{"formula": "WV₂Nb₂", "sg": "Cmcm", "xc": "r2SCAN", "Nb 4d partial density of states at the Fermi level per eV per Nb atom": 0.75, "V 3d partial density of states at the Fermi level per eV per V atom": 1.12, "W 5d partial density of states at the Fermi level per eV per W atom": 0.54}
{"formula": "Ag₄CaP₂", "sg": "R-3m", "xc": "r2SCAN", "Ca 3d partial density of states at the Fermi level per eV per Ca atom": 0.096, "Ag 4d partial density of states at the Fermi level per eV per Ag atom": 0.015, "P 3p partial density of states at the Fermi level per eV per P atom": 0.11}
{"formula": "Y4ScAl2", "sg": "R-3m", "xc": "r2SCAN", "Y 4d partial density of states at the Fermi level per eV per Y atom": 1.17, "Sc 3d partial density of states at the Fermi level per eV per Sc atom": 1.43, "Al 3p partial density of states at the Fermi level per eV per Al atom": 0.23}
{"formula": "CaNi2Sb2", "sg": "P4/nmm", "xc": "r2SCAN", "Ca 3d partial density of states at the Fermi level per eV per Ca atom": 0.30, "Ni 3d partial density of states at the Fermi level per eV per Ni atom": 0.65, "Sb 5s partial density of states at the Fermi level per eV per Sb atom": 0.067, "Sb 5p partial density of states at the Fermi level per eV per Sb atom": 0.40}
{"formula": "Y₄SrTe₆", "sg": "Cmcm", "xc": "r²SCAN+rVV10", "Sr 4d partial density of states at the Fermi level per eV per Sr atom": 0.070, "Y 4d partial density of states at the Fermi level per eV per Y atom": 0.74, "Te 5s partial density of states at the Fermi level per eV per Te atom": 0.003, "Te 5p partial density of states at the Fermi level per eV per Te atom": 0.067}
{"formula": "GaCo₈Zr₃", "sg": "R3m", "xc": "r2SCAN", "Zr 4d partial density of states at the Fermi level per eV per Zr atom": 0.52, "Co 3d partial density of states at the Fermi level per eV per Co atom": 1.08, "Ga 4s partial density of states at the Fermi level per eV per Ga atom": 0.052, "Ga 4p partial density of states at the Fermi level per eV per Ga atom": 0.35}
{"formula": "MoV₂Se₆", "sg": "C2/m", "xc": "r²SCAN+rVV10", "V 3d partial density of states at the Fermi level per eV per V atom": 0.36, "Mo 4d partial density of states at the Fermi level per eV per Mo atom": 0.25, "Se 4p partial density of states at the Fermi level per eV per Se atom": 0.10}
{"formula": "BaMgAuGa2", "sg": "Imm2", "xc": "r2SCAN", "Ba 5d partial density of states at the Fermi level per eV per Ba atom": 0.70, "Au 5d partial density of states at the Fermi level per eV per Au atom": 0.066, "Ga 4s partial density of states at the Fermi level per eV per Ga atom": 0.042, "Ga 4p partial density of states at the Fermi level per eV per Ga atom": 0.47}
{"formula": "Tc₂ThSi₂", "sg": "I4/mmm", "xc": "r2SCAN", "Th 6d partial density of states at the Fermi level per eV per Th atom": 0.76, "Th 5f partial density of states at the Fermi level per eV per Th atom": 0.21, "Tc 4d partial density of states at the Fermi level per eV per Tc atom": 1.40, "Si 3p partial density of states at the Fermi level per eV per Si atom": 0.20}
{"formula": "Au₁₁PtSr", "sg": "C2/m", "xc": "r2SCAN", "Sr 4d partial density of states at the Fermi level per eV per Sr atom": 0.22, "Pt 5d partial density of states at the Fermi level per eV per Pt atom": 0.38, "Au 5d partial density of states at the Fermi level per eV per Au atom": 0.081}
{"formula": "La₃P₂Te", "sg": "Immm", "xc": "r²SCAN+rVV10", "La 5d partial density of states at the Fermi level per eV per La atom": 0.49, "La 4f partial density of states at the Fermi level per eV per La atom": 0.068, "P 3p partial density of states at the Fermi level per eV per P atom": 0.063, "Te 5s partial density of states at the Fermi level per eV per Te atom": 0.002, "Te 5p partial density of states at the Fermi level per eV per Te atom": 0.057}
{"formula": "MgAg7In2Sn2", "sg": "I4/mmm", "xc": "r2SCAN", "Ag 4d partial density of states at the Fermi level per eV per Ag atom": 0.042, "In 5s partial density of states at the Fermi level per eV per In atom": 0.11, "In 5p partial density of states at the Fermi level per eV per In atom": 0.43, "Sn 5s partial density of states at the Fermi level per eV per Sn atom": 0.063, "Sn 5p partial density of states at the Fermi level per eV per Sn atom": 0.59}
{"formula": "Ga₃Au₄CaSr₂", "sg": "P-4m2", "xc": "r2SCAN", "Sr 4d partial density of states at the Fermi level per eV per Sr atom": 0.52, "Ca 3d partial density of states at the Fermi level per eV per Ca atom": 0.44, "Au 5d partial density of states at the Fermi level per eV per Au atom": 0.094, "Ga 4s partial density of states at the Fermi level per eV per Ga atom": 0.055, "Ga 4p partial density of states at the Fermi level per eV per Ga atom": 0.71}
{"formula": "Y₄SbSe₃", "sg": "I4/mmm", "xc": "r²SCAN+rVV10", "Y 4d partial density of states at the Fermi level per eV per Y atom": 0.76, "Sb 5s partial density of states at the Fermi level per eV per Sb atom": 0.007, "Sb 5p partial density of states at the Fermi level per eV per Sb atom": 0.12, "Se 4p partial density of states at the Fermi level per eV per Se atom": 0.072}
{"formula": "Al₂YLa", "sg": "Fm-3m", "xc": "r2SCAN", "La 5d partial density of states at the Fermi level per eV per La atom": 0.35, "La 4f partial density of states at the Fermi level per eV per La atom": 0.080, "Y 4d partial density of states at the Fermi level per eV per Y atom": 0.42, "Al 3p partial density of states at the Fermi level per eV per Al atom": 0.16}
{"formula": "In₂Sc₅Te₂", "sg": "Cmce", "xc": "r2SCAN", "Sc 3d partial density of states at the Fermi level per eV per Sc atom": 0.67, "In 5s partial density of states at the Fermi level per eV per In atom": 0.005, "In 5p partial density of states at the Fermi level per eV per In atom": 0.074, "Te 5s partial density of states at the Fermi level per eV per Te atom": 0.005, "Te 5p partial density of states at the Fermi level per eV per Te atom": 0.029}
{"formula": "Bi₂Sn₃Sb₆", "sg": "R-3m", "xc": "r²SCAN+rVV10", "Sn 5s partial density of states at the Fermi level per eV per Sn atom": 0.040, "Sn 5p partial density of states at the Fermi level per eV per Sn atom": 0.23, "Bi 6s partial density of states at the Fermi level per eV per Bi atom": 0.017, "Bi 6p partial density of states at the Fermi level per eV per Bi atom": 0.14, "Sb 5s partial density of states at the Fermi level per eV per Sb atom": 0.025, "Sb 5p partial density of states at the Fermi level per eV per Sb atom": 0.13}
{"formula": "PdGd₂Si₃", "sg": "P6/mmm", "xc": "r2SCAN", "Gd 5d partial density of states at the Fermi level per eV per Gd atom": 0.63, "Gd 4f partial density of states at the Fermi level per eV per Gd atom": 0.033, "Pd 4d partial density of states at the Fermi level per eV per Pd atom": 0.17, "Si 3p partial density of states at the Fermi level per eV per Si atom": 0.17}
{"formula": "IrPrGe₂", "sg": "Immm", "xc": "r2SCAN", "Pr 5d partial density of states at the Fermi level per eV per Pr atom": 0.45, "Ir 5d partial density of states at the Fermi level per eV per Ir atom": 0.38, "Ge 4s partial density of states at the Fermi level per eV per Ge atom": 0.023, "Ge 4p partial density of states at the Fermi level per eV per Ge atom": 0.23}
{"formula": "Pd₅Se₂", "sg": "C2/c", "xc": "r2SCAN", "Pd 4d partial density of states at the Fermi level per eV per Pd atom": 0.44, "Se 4p partial density of states at the Fermi level per eV per Se atom": 0.51}
{"formula": "Sn₈RhCa₄", "sg": "Pmm2", "xc": "r2SCAN", "Ca 3d partial density of states at the Fermi level per eV per Ca atom": 0.39, "Rh 4d partial density of states at the Fermi level per eV per Rh atom": 0.52, "Sn 5s partial density of states at the Fermi level per eV per Sn atom": 0.061, "Sn 5p partial density of states at the Fermi level per eV per Sn atom": 0.45}
{"formula": "Al₂PdBa₂", "sg": "R-3m", "xc": "r2SCAN", "Ba 5d partial density of states at the Fermi level per eV per Ba atom": 0.88, "Pd 4d partial density of states at the Fermi level per eV per Pd atom": 0.16, "Al 3p partial density of states at the Fermi level per eV per Al atom": 0.34}
{"formula": "GaZnYLa", "sg": "F-43m", "xc": "r2SCAN", "La 5d partial density of states at the Fermi level per eV per La atom": 1.12, "La 4f partial density of states at the Fermi level per eV per La atom": 0.11, "Y 4d partial density of states at the Fermi level per eV per Y atom": 1.17, "Zn 3d partial density of states at the Fermi level per eV per Zn atom": 0.014, "Ga 4s partial density of states at the Fermi level per eV per Ga atom": 0.037, "Ga 4p partial density of states at the Fermi level per eV per Ga atom": 0.18}
{"formula": "Mo₂Eu₂O₇", "sg": "R-3m", "xc": "r²SCAN+U", "Eu 5d partial density of states at the Fermi level per eV per Eu atom": 0.031, "Eu 4f partial density of states at the Fermi level per eV per Eu atom": 3.27, "Mo 4d partial density of states at the Fermi level per eV per Mo atom": 0.063, "O 2p partial density of states at the Fermi level per eV per O atom": 0.099}